Computed values

Formula & Case & Method & Remark & Reactant adsorption energy (negative if bound) [eV] & Final-state energy with the by-product desorbed, referenced to the isolated reactants [eV] & ΔE (separated reactants → adsorbed products, before desorption) [eV] & Gaseous product desorption energy [eV] \\
\hline
H-terminated Si(111) (one H per surface Si atom) & reaction Si-H* + InMe3 → Si-InMe2* + CH4 (ligand exchange on a hydrogen-ended surface), 1.15 nm² cell & HSE06-D3(BJ)//r2SCAN+rVV10 & not checked against measurements & -0.56 & -1.40 & -1.57 & 0.17 \\